| formula | space group | method | result |
|---|---|---|---|
| MgPuI4 | P2/m | HSE06 | theoretical band gap Eg 0.42 eV |
| K2CrHf2Se6 | C2/m | r²SCAN+rVV10 | hole eff. mass (b direction) 2.4 m_0; effective hole mass parallel to a 3.0 m_0 |
| BaNdAgTe2Se | Cmcm | r²SCAN+rVV10 | effective hole mass parallel to a 0.34 m_0; hole eff. mass (b direction) 0.56 m_0; effective hole mass along the crystallographic c axis 1.1 m_0 |
| orthorhombic AgIrMg₃ | Cmcm | r2SCAN | distance between the nearest magnesium and iridium atoms 2.66 Å; distance between the nearest magnesium and silver atoms 2.73 Å |